Calculated properties

* Gd4 Mo4 O11 (Pbam): r2SCAN (remark: without LO-TO splitting) highest zone-center phonon 699 cm-1
* Ge4 Ni4 Sc3(015) (Immm), nonmagnetic calculation: r²SCAN+rVV10 work function 4.20 eV
* Al1 As1 S1 Zn1 (Pmn2_1): r2SCAN magnetic moment 0.00 μB/atom
* Bi1 In4 P3(010) (Amm2): r²SCAN+rVV10 surface energy 0.66 J/m2
* C3 N4 Ti8 (R-3m): r2SCAN density 5.07 g/cm³, energy above competing phases 25 meV/atom, cohesive energy 6.80 eV/atom, states at Fermi level 0.26 per eV per atom
* Al1 In1 Se3 (P6_1): r²SCAN+rVV10 electrons' distance to the next band at their edge 0.34 eV, holes' least distance to the next band, among the states near their edge 0.00 eV, hole mass in the lightest direction 0.75 mₑ, hole mass in the heaviest direction 4.22 mₑ, distance from the holes' edge to the other spin's 0.00 eV, holes' distance to the next band at their edge 0.06 eV
* ilmenite-type cadmium metastannate: r2SCAN density-of-states mass of the electrons 0.21 mₑ, density-of-states mass of the holes 14.76 mₑ, electrons' least distance to the next band, among the states near their edge 4.47 eV, electron mass in the lightest direction 0.21 mₑ, electron mass in the heaviest direction 0.22 mₑ, distance from the electrons' edge to the other spin's 0.00 eV
* Y2BeAlBO7 (P21): r2SCAN electronic permittivity by r2SCAN 3.38
* diamond cubic Si (Fd-3m), (111) surface: r2SCAN surface energy 1.77 J/m2 [measured: surface energy 1.23 J/m² (diamond, single crystal, (111) face)]
* orthorhombic lanthanum titanium trioxide(121) (Pnma): r2SCAN surface energy 1.23 J/m2
* B1 S3 Tl1 (P2_1/c): HSE06 computed band gap 2.58 eV
* Fe1 Li2 O12 Sc1 Si4 (C2): r²SCAN+U computed band gap 3.22 eV
* Ir2 Nb1 Ti3 (Cmmm): r2SCAN ratio of the second-greatest to the greatest of the three principal plasma energies 0.89, share of sunlight that a flat surface absorbs 37 %, transmittance of daylight through a film 10 nm thick 13 %, plasmonic quality −ε1/ε2 at 633 nm 0.15, reflectance at 633 nm 67 %, contrast of the reflectance between polarisations at 633 nm 4 points
* Cr1 Mn3 O16 P4 (Pm): r²SCAN+U formation energy -2.35 eV/atom
* Mo3 Ru1 (Pm-3n): r2SCAN spin polarisation of the current, negative for the minority spin 0.00 %, lowest plasma frequency of any direction 5.04 eV, highest plasma frequency of any direction 5.04 eV, resistivity times mean free path 7.9 10⁻¹⁶ Ω m², resistivity times mean free path, along the best axis 7.9 10⁻¹⁶ Ω m², resistivity times mean free path, along the worst axis 7.9 10⁻¹⁶ Ω m²
* B1 Ru1 Sr1 (P4/nmm): vdW-DF3-opt2 density 4.74 g/cm³, energy above competing phases 4 meV/atom, states at Fermi level 0.62 per eV per atom
* Ca3 Sc1 Si8 (P-4m2): r2SCAN rise of the highest Raman-active line for 1% of linear compression 15.8 cm⁻¹
* Ge2 Mg1 O5(100) (Pbam): r2SCAN ionization potential 7.73 eV
* Ca1 Se5 Zn4 (P3m1): HSE06 computed band gap 2.17 eV
* Hf3Si (Cmcm), (023) surface: r2SCAN surface energy 2.15 J/m2
* spinel CdSc2Se4: phonons at Γ and the response to a field (r²SCAN+rVV10) static permittivity, as AMSET was given it 15.5, polar phonon's effective energy 31 meV
* Ba1 Pd2 S4 (P2_1/m): HSE06 computed least direct gap 2.08 eV, density 5.04 g/cm³, energy above competing phases -16 meV/atom
* Bi6 Nb1 O12(10-10) (R-3): r2SCAN (remark: perhaps lowered by a distortion) surface energy 0.28 J/m2
* Cu5 Y3(021) (Cmcm): r2SCAN surface energy 1.29 J/m2